Computed values

According to SevenNet-l3i5 (machine-learned potential), Ca2SnGeTe4 (P2/m) has a lowest zone-center optical phonon frequency (negative if imaginary) of 36.61 cm^-1.

According to r²SCAN0, thortveitite-type indium germanate (C2/m) (+1.5% biaxial strain in the (001) plane, other dimensions held) has a computed smallest direct gap of 4.734 eV. Experiment gives unstrained In2Ge2O7 (C2/m) a band gap of 4.43 eV.

At the PET-MAD-S 1.6 (machine-learned potential) level, Rb2NaHgF6 (Fm-3m) shows a Hill shear modulus of 17.95 GPa, an E_Hill of 47.11 GPa, a second-order elastic constant C11 of 70.90 GPa, a second-order elastic constant C12 of 27.26 GPa, a second-order elastic constant C44 of 15.75 GPa and a VRH Poisson's ratio of 0.312.

At the r²SCAN+SOC level, Pt5Au (P4/mmm) (+1.2% biaxial strain in the (001) plane) shows an average DOS within approximately ±0.2 eV of the Fermi level of 1.229 states/eV per atom, an energy relative to the unstrained structure of 2.568 meV/atom and a mean in-plane stress (negative in compression) of 2.059 GPa.

According to DFT-HSE06, Cu2HfSe3 (C2/m) has a computed smallest direct gap of 1.513 eV.

At the DFT-r2SCAN level, HfNbGe2 (Imm2) (on the lattice of HfMoGe2) shows a computed VBM–CBM gap of 0.00 eV.

According to DFT-PBEsol, KYTe2 (R-3m) has a largest normal-mode wavenumber at the simulation cell's Brillouin-zone center of 182.2 cm^-1.

According to DFT-HSE06, AlRuGa (Cmcm) (on the lattice of MgRuGa) has a computed VBM–CBM gap of 0.00 eV.

According to MACE-MPA-0 (machine-learned potential), TaCr2Mn (F-43m) (remark: without LO-TO splitting) has a highest optical phonon frequency at Γ of 278 cm^-1.

According to DFT-r2SCAN, Ti4Co3Cu (Pmmm) (+1.5% shear strain between [100] and [010]) (remark: doubtful) has an average DOS within approximately ±0.2 eV of the Fermi level of 0.601 states/eV per atom, a DOS spin polarization near EF of 44.10 %, a maximum atom-resolved spin moment of 1.466 μB, an energy relative to the unstrained structure of 0.852 meV/atom and a τ of 1.354 GPa.

At the DFT-HSE06 level, Sr2SbCl (R-3m) (on the lattice of Sr2AsCl) shows a computed smallest direct gap of 1.432 eV.

According to WC, L12 Au3Cu (-3% uniaxial strain along [111]) has a computed VBM–CBM gap of 0.00 eV. As measured, unstrained Au3Cu (ordered L1_2, Pm-3m) has a band gap of 0 eV (metallic, no gap).

At the WC level, Hf3WC4 (Pm-3m) shows an average DOS within approximately ±0.2 eV of the Fermi level of 0.302 states/eV per atom.

According to DFT-r2SCAN, CdHg2Be2Te5 (R3m) (remark: without LO-TO splitting) has a highest optical phonon frequency at Γ of 477 cm^-1.

According to DFT-HSE06, WC-type ruthenium monoboride (+3.6% biaxial strain in the (11-20) plane, other dimensions held) (remark: without LO-TO splitting) has a highest optical phonon frequency at Γ of 473 cm^-1.

At the DFT-r2SCAN level, rock salt indium(III) nitride (Fm-3m) (+1.5% uniaxial strain along [110]) shows an energy relative to the unstrained structure of 2.439 meV/atom and a uniaxial tensile stress (negative in compression) of 4.074 GPa.